Simulation summary

| formula | case | method | unit-cell parameter a [Å] | unit-cell edge length c [Å] | doped-site bond distance d_avg, averaged over the 4 nearest neighbours [Å] | per-atom volume change ΔV/V_0 [%] |
|---|---|---|---|---|---|---|
| stannite Cu₂CdGeTe₄ | substitutional yttrium impurity at the cadmium site, substituted fraction x = 1/4 | r2SCAN meta-GGA | 6.234 | 12.04 | 2.944 | 2.028 |